First-principles data

Compound; Space group; Case; Method; Remark; Net spin on the atom (in its Voronoi cell) [electrons]
silicon-I; -; nearest-neighbor Sn(Si)–Hᵢ pair, charge 0, spin 1/2, about C3v symmetry, nucleus: Si with 4 Si at 2.34 to 2.36 Å and 1 H at 2.69 Å, 3.84 Å from the atom with the most spin, mean of 3 alike; DD-PBE0 on HSE06 geometries; "this charge is never the stable one; sensitive to the k-mesh"; 0.033
4H-silicon carbide; P6₃mc; point defect Taᵢ, 4H polytype, charge 0, spin 1/2, about C3v symmetry, nucleus: Si with 4 C at 1.86 to 2.00 Å and 1 Ta at 2.47 Å, 2.47 Å from the atom with the most spin, mean of 3 alike; r2SCAN on HSE06 geometries; -; 0.048